Compound  Space group  Case  Method  Remark  Surface energy per unit area [J/m^2]
hexagonal CrS  P6_3/mmc  (10-10) facet  r2SCAN  -  0.56
orthorhombic Mn2Pd5Sn  Pbam  (041) facet  r2SCAN  -  1.35
Fe5SiB2  I4/mcm  (102) surface  r2SCAN  -  2.35
Bi2Sb2S3  R-3m  (10-17) surface  r²SCAN+rVV10  -  0.60
perovskite TmVO3  -  (121) facet  r2SCAN  -  1.51
trigonal TiVGeC  P-3m1  (10-12) facet  r2SCAN  -  2.19
orthorhombic BaCdS2  Pnma  (101) facet  r2SCAN  -  0.47
tetragonal CuHgTe2  I-42d  (110) facet  r²SCAN+rVV10  -  0.44
monoclinic Ba3IrO6  C2/m  (11-1) facet  r2SCAN  -  0.78
tetragonal Ru4Ir5  I4/mmm  (301) facet  r2SCAN  -  2.65
hexagonal MnFeGa  P6_3/mmc  (21-30) facet  r2SCAN  -  1.75
rhombohedral Sn4GeTe4Se  R3m  (10-17) facet  r²SCAN+rVV10  -  0.37
Mo3Ir  Pm-3n  (211) surface  r2SCAN  -  2.96
rhombohedral Li6CuGa2  R-3m  (22-43) facet  r2SCAN  -  0.69
trigonal K2LiRuH6  P-3m1  (21-30) facet  r2SCAN  -  0.30
orthorhombic La3SnSi  Cmmm  (311) facet  r2SCAN  -  0.88
tetragonal Ti2ZnIn  P4/mmm  (001) facet  PBEsol  -  1.96
monoclinic CaLaMgTaO6  Pc  (110) facet  r2SCAN  -  1.45
orthorhombic RbSc2F7  Cmmm  (100) facet  r2SCAN  -  0.35
As16S17  P1  (012) surface  r²SCAN+rVV10  -  0.12
orthorhombic Y3Au  Pnma  (010) facet  r2SCAN  -  1.08
rhombohedral Zn2TeSe  R3m  (11-20) facet  r²SCAN+rVV10  -  0.43
orthorhombic TcP3  Pnma  (100) facet  r2SCAN  may be polar  1.55
tetragonal Cs4InI5  I4  (110) facet  r²SCAN+rVV10  -  0.17